Calculated properties

bare NiSi(010), in the setting Pnma, whose b is the shortest axis, surface Ni atom (bonded to H and 5 Si, and to Si of the adsorbate; 0.2 Å above the adsorbate-free surface's top heavy atom) beside intact adsorbed SiH2(NEt2)2, coverage 0.44 per nm²
functional: r2SCAN ΔSCF on r2SCAN+rVV10 geometries
remark: its lab check passed, but had no case like this; the thin slab distorts; the surface is metastable, as it has a lower form
core-level Ni 2p3/2 binding-energy shift (relative to the substrate's own line): -0.54 eV
initial-state part of the Ni 2p3/2 shift (relative to the substrate's own line): -0.34 eV
final-state (screening) part of the Ni 2p3/2 shift (relative to the substrate's own line): -0.20 eV